{"formula": "aqueous conversion of [Cu(C4H4O6)(H2O)2]⁻ (roughly seesaw, singlet, ligand bound by 2 alcohol OH, protonated at coordinated alcohol O ×2) to [Cu(C4H4O6)(H2O)2]⁻ (seesaw, singlet, ligand bound by 1 alcohol OH and 1 carboxyl O, protonated at alcohol O and coordinated alcohol O)", "case": "ligand, in any protonation state: L-tartrate", "xc": "PBE0-D3(BJ)/SMD//B3LYP-D4 with no outer waters", "remark": "not checked against measurements", "change in standard Gibbs free energy at 25 °C [kJ mol⁻¹]": -3.4}
{"formula": "molybdenum (Mo)", "sg": "Im3̄m", "case": "freestanding 1.12 nm thick membrane with (110) surface orientation, made, slab of 5 atomic layers, ordered H adlayer (7.1 atoms/nm²) on the top surface, 300 K, transport along [001]", "xc": "PBEsol on rescaled r2SCAN geometries", "remark": "not checked against measurements", "ballistic conductance per unit width for a Fermi level shift of -0.2 eV [G₀/nm]": 16.4, "ballistic conductance per unit width for a Fermi level shift of -0.1 eV [G₀/nm]": 16.4, "ballistic conductance per unit width for a Fermi level shift of +0.1 eV [G₀/nm]": 18.2, "ballistic conductance per unit width for a Fermi level shift of +0.2 eV [G₀/nm]": 19.5}
{"formula": "gas-phase reaction YCp2(nPr) → YCp2 + nPr", "xc": "CCSD(T)//PBE0-D3(BJ)", "remark": "not checked against measurements; the program warned about an electronic state", "bond dissociation enthalpy (BDE) at 298 K [kJ mol⁻¹]": 287.0}
{"formula": "aqueous conversion of [Ti(C3H2O4)(OH)3(H2O)]⁻ (distorted octahedral, singlet, ligand bound by 2 carboxyl O) to [Ti(C3H2O4)(OH)3]⁻ (trigonal bipyramidal, singlet, ligand bound by 2 carboxyl O)", "case": "balanced by liquid water; ligand, in any protonation state: malonate", "xc": "PBE0-D3(BJ)/SMD//B3LYP-D4 with no outer waters", "remark": "not checked against measurements", "change in standard Gibbs free energy at 25 °C [kJ mol⁻¹]": -3.4}
{"formula": "gaseous SnH3(iPr)⁻", "case": "doublet, anion of: trihydrido(isopropyl)tin", "xc": "ωB97X-D3(BJ)", "remark": "the ion is at best metastable", "zero-point energy [eV]": 2.940}
{"formula": "dinickel silicide (Ni₂Si)", "sg": "Pnma", "case": "V_Ni–H complex, energetically most favorable Ni site, H adjacent to 2 Ni and 1 Si", "xc": "r2SCAN", "H Bader charge [e]": -0.17, "volume of the H atom's Bader basin [Å³]": 3.7}
{"formula": "CsCl-type CaPd", "sg": "Pm3̄m", "experiment": "a = 3.518 Å (cP2)", "xc": "RPBE", "a-axis length [Å]": 3.593}
{"formula": "wurtzite GaN with Ca on 8.33% of the cation sites and Ta on 4.17% of the cation sites", "case": "stress-free, one quasi-random Ga42Ca4Ta2N48 cell", "xc": "HSE06", "remark": "not checked against measurements", "thickness-extensional coupling factor squared, k_t² [%]": 2.9}
{"formula": "organosilica glass (SiCOH) with Si:CH3 = 3:2 (model composition Si₂₇C₁₈O₄₅H₅₄)", "case": "one Cl2 molecule, at the transition state in the bottleneck of one simulation cell, centered 1.96 Å from the nearest atom of the unperturbed glass, shortest contact Cl···H 2.62 Å", "xc": "r2SCAN+rVV10", "remark": "the glass is a bond-switching model; for the intact gas, which may also react with the glass; a lower path may be missing", "net charge of the molecule from Bader analysis [e]": -0.01, "bond distance within the molecule [Å]": 1.979, "largest atomic displacement u_max (glass atoms only) [Å]": 1.64, "host strain energy [eV]": 0.36}
{"formula": "amorphous In-Ga-Zn oxide (In:Ga:Zn = 5:1:6)", "case": "O atom (bonded to 2 In and 1 Ga; 2.90 Å from the defect) at interstitial H (charge +1; as a hydroxyl; nearest metals In at 2.6 Å, In at 2.6 Å, In at 2.7 Å, In at 2.8 Å and Zn at 3.5 Å)", "xc": "HSE06 on r2SCAN geometries", "remark": "such values missed their lab check; a learned potential made the glass; includes a lasting rearrangement of the glass", "¹⁷O quadrupolar coupling constant C_Q [MHz]": 5.91}
{"formula": "aqueous YF₂(H₂O)-OY(OH)₂(H₂O) + HF reaction (Y–O cleavage, Y₂O₃ cluster model)", "case": "1 M etchant, 3 extra explicit solvent waters, competing path to the lowest found, bond from metal to incoming group forms first", "xc": "r2SCAN-D4/SMD//B3LYP-D4", "remark": "this method missed its lab check; the metal has fewer neighbors than in many solids, so may react far more easily than its film; the metal may hold too few waters; ωB97M-V's barriers on metals are below measured ones; forms with a further bridge, which can be much lower, were left out", "Gibbs free energy of activation ΔG‡ at 25 °C for the greatest climb from the reactants or any previously reached minimum [kJ mol⁻¹]": 44.0}
{"formula": "bcc W(110)–fcc Cu(111) heterointerface (interfacial O, Γ = 3 atoms/nm²)", "case": "listed bottom to top, common cell with 14:18 surface unit cells, peak strain 1.3%, successive crystals' close-packed directions rotated 6°", "xc": "r2SCAN", "remark": "an idealized interface", "areal Bader charge density of the O [e/nm²]": -3.5}
{"formula": "clean a-InGaZnO₄ slab", "case": "N atom (bonded to 2 C and Sn, and to Zn of the surface) of intact adsorbed Sn(NMe2)4, surface coverage 0.86 nm⁻²", "xc": "PBEsol ΔSCF on r2SCAN+rVV10 geometries", "remark": "not checked against measurements; one small patch, and a learned potential made the glass", "N 1s CLS w.r.t. N coordinated to 2 C and 1 Sn in a free Sn(NMe2)4 molecule [eV]": 1.18}
{"formula": "free-standing pristine monolayer 1H-WS2", "case": "in a periodic sheet of 81 atoms", "xc": "r2SCAN+rVV10", "net spin moment [μ_B]": 0.00, "radius of the widest straight channel through the sheet (to the nuclei) [Å]": 1.83}
{"formula": "single Cu adatom on Ru(0001) with Ti in a quarter of its top layer", "xc": "PBEsol", "remark": "not checked against measurements; the added element's arrangement is assumed", "hopping barrier along the easiest diffusion direction [eV]": 0.424}
{"formula": "indium zinc oxide (amorphous, 1 In per 1 Zn)", "case": "O atom (bonded to 4 In at 2.10 to 2.31 Å), melt-quench model no. 3, without defects", "xc": "r2SCAN", "remark": "such values missed their lab check; a learned potential made the glass", "¹⁷O quadrupolar coupling constant C_Q [MHz]": 5.70, "EFG asymmetry parameter η": 0.38}
{"formula": "C", "sg": "Fd-3m", "case": "under a constant hydrostatic tension of 2 GPa, in tension along [100], other stresses relaxed, stress and strain counted from the hydrostatic state", "xc": "r2SCAN", "spacing of the C-C neighbours stretched most by the load at 0% strain in tension [Å]": 1.543, "spacing of the C-C neighbours stretched most by the load at 1% strain in tension [Å]": 1.547, "spacing of the C-C neighbours stretched most by the load at 2.5% strain in tension [Å]": 1.554, "spacing of the C-C neighbours stretched most by the load at 5% strain in tension [Å]": 1.566, "spacing of the C-C neighbours stretched most by the load at 7.5% strain in tension [Å]": 1.579, "spacing of the C-C neighbours stretched most by the load at 10% strain in tension [Å]": 1.592}
{"formula": "gaseous IrCp(PH3)", "case": "name: (cyclopentadienyl)(phosphine)iridium", "xc": "ωB97M-V//ωB97X-D3(BJ)", "change in cation energy upon geometry optimization from the neutral structure [eV]": -0.32, "E(anion//anion) − E(anion//neutral) [eV]": -0.28}
{"formula": "gaseous AlH3(PMe3)", "case": "name: trihydrido(trimethylphosphine)aluminium", "xc": "binary-encounter-Bethe (BEB) theory on Hartree-Fock orbitals with an ωB97M-V threshold", "remark": "not checked against measurements", "total electron-impact ionization cross section Q_ion(70 eV) [Å²]": 16.7, "total electron-impact ionization cross section Q_ion(100 eV) [Å²]": 15.8, "total electron-impact ionization cross section Q_ion(200 eV) [Å²]": 11.9, "total electron-impact ionization cross section Q_ion(500 eV) [Å²]": 6.75, "total electron-impact ionization cross section Q_ion(1000 eV) [Å²]": 4.03}
{"formula": "aqueous reaction of the OH⁻ ion with In(OH)₂(H₂O)–OSi(OH)₃ (a molecular model of indium silicate) to cleave the In–O linkage", "case": "microsolvated by 3 additional H2O, c(etchant) = 1 mol/L, bond hydrolysis", "xc": "PBE0-D3(BJ)/SMD//B3LYP-D4", "remark": "this method missed its lab check; includes the metal's uptake of water; the metal may hold too few waters; forms with a further bridge, which can be much lower, were left out", "ΔGRC relative to isolated reactants (T = 25 °C) [kJ mol⁻¹]": -54.9, "relative Gibbs free energy of the In–O cleavage TS at 25 °C (separated reactants = 0) [kJ mol⁻¹]": -35.8, "free energy of the product complex with respect to the isolated reactants at 25 °C [kJ mol⁻¹]": -45.2}
{"formula": "amorphous HfO₂ with 6.7 OH groups/nm²", "case": "Cl atom (bonded to Al, and to Hf of the surface) of intact adsorbed AlCl3, surface coverage 0.84 nm⁻²", "xc": "r2SCAN ΔSCF on r2SCAN+rVV10 geometries", "remark": "not checked against measurements; one small patch, and a learned potential made the glass; a bond of the surface opens", "ΔEB(Cl 2p3/2) relative to Al-bonded Cl in AlCl₃ gas [eV]": -2.66, "Cl 2p3/2 binding-energy shift excluding final-state relaxation, relative to Cl bound to Al in gaseous AlCl₃ [eV]": -1.28, "screening contribution to the Cl 2p3/2 binding energy shift with respect to Cl bound to Al in gaseous AlCl₃ [eV]": -1.38}
{"formula": "AuSn", "sg": "P6₃/mmc", "case": "glide by [0001] on the (112̄0) slip plane, glide plane in the 2.18 Å interlayer gap", "xc": "PBEsol on r2SCAN geometries", "remark": "not checked against measurements", "unstable stacking fault energy γ_usf with relaxation only normal to the slip plane [mJ/m²]": 516}
{"formula": "gaseous Sn(allyl)Cl3⁺", "case": "doublet, rearranged, cation of: (allyl)trichlorotin", "xc": "ωB97X-D3(BJ)", "Hirshfeld partial charge on tin [e]": 0.65, "partial charge per Cl atom (Hirshfeld) [e]": -0.05, "Hirshfeld spin population on the Sn atom": 0.09, "Hirshfeld atomic spin population of each Cl": 0.04}
{"formula": "HfZrO4", "sg": "Pc", "case": "interstitial N, polar orthorhombic phase, Hf and Zr in alternate (001) planes, charge 0, spin 1/2, about C1 symmetry, nucleus: O with 2 Zr at 2.10 to 2.37 Å and 2 Hf at 2.13 to 2.21 Å, 2.64 Å from the atom with the most spin", "xc": "HSE06", "site-projected net spin of p character (PAW sphere) [electrons]": 0.014}
{"formula": "alpha-quartz SiO2", "sg": "P3221", "case": "C on Si's site next to P on Si's site, charge 0, spin 1/2, about C1 symmetry, nucleus: Si with 4 O at 1.61 to 1.63 Å, 2.7 Å from the atom with the most spin", "xc": "PBEsol on HSE06 geometries", "remark": "this charge is never the stable one", "∫(ρ↑ − ρ↓) dV over the atom's Voronoi cell [electrons]": 0.006}
{"formula": "Ge + Mo system (two neutral atoms in free space)", "case": "vs. Ecm, classical scattering on the repulsive part of V(r), lowest state found", "xc": "scalar-relativistic r2SCAN", "remark": "not checked against measurements", "momentum-transport cross section for collisions at 100 eV [Å²]": 4.38, "momentum-transport cross section for collisions at 300 eV [Å²]": 2.71, "momentum-transport cross section for collisions at 1000 eV [Å²]": 1.46, "momentum-transport cross section for collisions at 3000 eV [Å²]": 0.790}
{"formula": "gas-phase reaction Al(CH3)3 + cyclo[CH2SiH2CH2SiH2] → Al(CH2SiH2CH2SiH2CH3)(CH3)2", "case": "second reactant: a molecular model of a carbosilane ring of two Si; surface modeled: a low-k organosilicate", "xc": "transition-state theory with Eckart tunneling on CCSD(T)//ωB97X-D3(BJ)", "remark": "not checked against measurements", "log10 k_HPL at 100 °C (k in cm³/molecule/s)": -29.6, "log10 k_HPL at 200 °C (k in cm³/molecule/s)": -26.5, "log10 k_HPL at 300 °C (k in cm³/molecule/s)": -24.5, "log10 k_HPL at 400 °C (k in cm³/molecule/s)": -23.0}
{"formula": "polar orthorhombic Hf₀.₅Zr₀.₅O₂ with Ge substituting for 6.25% of the cations", "case": "(001) film, -3% biaxial strain, Hf₁₅Zr₁₅Ge₂O₆₄ SQS cell, homogeneous polarization switching with polar and spacer layers interchanged", "xc": "LDA", "remark": "the same calculation in r2SCAN+rVV10 missed its lab check; real films switch at far lower fields", "intrinsic Ec from the steepest slope of the path (forward) [MV/cm]": 12.9, "intrinsic Ec from the steepest slope of the path (backward) [MV/cm]": 12.2}
{"formula": "the aqueous cleavage of the Si-C bond of Si(OH)3-CH2SiH3 (a cluster model of SiC or SiCO) by H3PO4", "case": "3 further explicit waters, etchant at 1 mol/L, dissociative path", "xc": "PBE0-D3(BJ)/SMD//B3LYP-D4", "remark": "this method missed its lab check; in ωB97M-V/SMD it lies below a neighboring minimum, so is no barrier from that side", "Gibbs free energy change from the isolated reactants to the first transition state, which involves hydrogen transfer, at 25 °C [kJ mol⁻¹]": 133.1, "Gibbs free energy change ΔG on going from the separated reactants to the second TS (Si–C scission and hydrogen transfer) at 25 °C [kJ mol⁻¹]": 126.4, "G_rel of the 3rd TS (H transfer, T = 25 °C, zero at separated reactants) [kJ mol⁻¹]": 113.2}
{"formula": "amorphous Al₂O₃ with 7.2 OH/nm²", "case": "reaction [C4H9O3P]H* + HfCl4 → [C4H9O3P]HfCl3* + HCl at a full inhibitor layer of butylphosphonic acid (bound by BuPO3H2 + OH* → PC4H10O3* + H2O; 5.4 per nm²), 1.11 nm² surface unit cell, gas-phase pressure of 10 Pa", "xc": "transition-state theory on ωB97M-V//r2SCAN+rVV10", "remark": "not checked against measurements; a product has no bond to the surface, and might desorb; from a constrained structure, not a true saddle; one patch of a glass that a learned potential made; other bonds change too; the reference layer relaxed to a lower form; the slab has a lower form; the top may be a constrained point on the way into the layer; with estimated vibrations", "log10 of net reaction events per site per second at 150 °C, disregarding competing reactions": -4.4, "log10 of net reaction events per site per second at 250 °C, disregarding competing reactions": -3.6, "log10 of net reaction events per site per second at 350 °C, disregarding competing reactions": -3.0}
{"formula": "Sb substituting for Si at the coincidence interface of B20 CoSi(001) with Ta-terminated WC-type TaN(0001)", "case": "one solute atom per 1.54 nm², matched at 8:21 surface cells, rotated by 0°, TaN strained by -0.5% and -1.5%", "xc": "RPBE", "remark": "not checked against measurements; an idealized interface, with no sites tried inside the TaN; the interface was relaxed in a higher electronic state", "segregation energy at the most stable site, relative to a substitutional site in bulk CoSi (negative = favorable segregation) [eV]": -1.15}
{"formula": "indium zinc oxide (amorphous, 1 In per 3 Zn)", "case": "random O atom, in the absence of defects", "xc": "LAK with a full core hole on r2SCAN geometries", "remark": "such values missed their lab check; a learned potential made the glass", "site-averaged oxygen K-edge X-ray absorption onset for the 11 atoms bound to 1 indium and 3 zinc (taken at 0.25 Mb after 1 eV broadening and calibration to the experimental peak of ZnO) [eV]": 531.80, "O K-edge XAS onset energy averaged over the 6 sites coordinated by 4 Zn (at a cross section of 0.25 Mb, broadened by 1 eV, aligned to the experimental ZnO peak) [eV]": 532.12, "normalized first moment of the O K-edge absorption spectrum over 528–548 eV (1 eV broadening, calibrated to the measured ZnO peak, 32-site average) [eV]": 538.45, "normalized first moment of the O K-edge XAS over 528–548 eV (1 eV broadening, energy axis aligned to the experimental ZnO peak, lowest of 32 sites) [eV]": 538.03, "centre of gravity of the oxygen K-edge X-ray absorption from 528 to 548 eV, with 1 eV broadening and the energy scale set by the measured ZnO peak, largest of 32 site values [eV]": 539.04, "site-to-site scatter of the normalized first moment of the O K-edge absorption spectrum (1σ, 32 sites) [eV]": 0.20}